1. hcp calcium, (0001)-oriented surface, film 19.2 angstroms in thickness: r2SCAN+D4 vacuum work function 3.09 eV; vs experiment: Ca (Fm-3m): work function = 2.8 eV (polycrystal)
2. LaAu2ZnAl2 [P-3m1, #164], (11-20)-oriented surface, film 4.4 angstroms in thickness: HSE06 vacuum work function 4.15 eV
3. WC-type tantalum nitride, (11-20)-oriented surface, film 8.8 angstroms in thickness: r2SCAN+rVV10 vacuum work function 4.67 eV; vs experiment: TaN (phase not stated): work function = 4.3 eV (film, approximate, gate metal)
4. Pd2AsTe [P2_1/c, #14], (010)-oriented surface, film 9.7 angstroms in thickness: AM05 vacuum work function 4.74 eV
5. LaRhIn [P-62m], (10-10) surface, 13.1 Å film: MS0 vacuum work function 2.74 eV
6. VW3N4 [Imm2, #44], (100)-oriented surface, film 7.1 angstroms in thickness: HSE06 vacuum work function 4.77 eV
7. Sc4Ag2CuAl [R-3m, #166], (11-20)-oriented surface, film 7.1 angstroms in thickness: HISS vacuum work function 3.75 eV
8. Ag2Sn, (100)-oriented slab, ca. 7 Å thick, outermost tin exchanged for bismuth: LDA vacuum work function 4.58 eV